* IrRu/amorphous HfO₂: r2SCAN with HSE06 band edges (remark: a learned potential made the glass; doubtful) p-SBH 3.40 eV
* crystalline AuNb/amorphous HfO₂, with 2 O/nm² at the interface: DFT (r2SCAN) (remark: a learned potential made the glass) vacuum WF of the gate electrode with the dielectric removed 4.631 eV, W_sep (unrelaxed) 2.395 J m-2
* GaN covered by amorphous Si₀.₉Ti₀.₁O₁.₇₁N₀.₁₉: r2SCAN with hybrid band edges (remark: a learned potential made the glass; this method failed a lab check: barrier for electrons) conduction band offset (Si₀.₉Ti₀.₁O₁.₇₁N₀.₁₉ relative to GaN) 2.966 eV
* SiGe covered by amorphous Sc₂O₃: r2SCAN with hybrid band edges (remark: a learned potential made the glass; this method failed its lab check) conduction band offset (Sc₂O₃ relative to SiGe) 1.944 eV, valence band offset (barrier for holes) 2.953 eV
* ZrZn deposited on 4H-SiC(0001): DFT (r2SCAN) specific interface energy γ_i 1.60 J m-2
* InₓGa₁₋ₓAs (x = 0.125)/AlAs₁₋ₓPₓ (x = 0.5625), pseudomorphic on GaAs(001): HSE06 with spin–orbit coupling CBO (AlAs₀.₄₃₇₅P₀.₅₆₂₅ relative to In₀.₁₂₅Ga₀.₈₇₅As) 0.001 eV, VBO (In₀.₁₂₅Ga₀.₈₇₅As relative to AlAs₀.₄₃₇₅P₀.₅₆₂₅) 0.812 eV, calculated band gap E_g of In₀.₁₂₅Ga₀.₈₇₅As 1.089 eV, calculated band gap E_g of AlAs₀.₄₃₇₅P₀.₅₆₂₅ 1.902 eV
* NbNi3 on 3C-SiC(110): DFT (r2SCAN) specific interface energy γ_i 1.67 J m-2
* hexagonal Ti(10-10) on an orthorhombic GeSe(100) substrate: r2SCAN+rVV10 shortest nearest-neighbor distance across the interface 2.47 Å, interface dipole (ID) -0.62 eV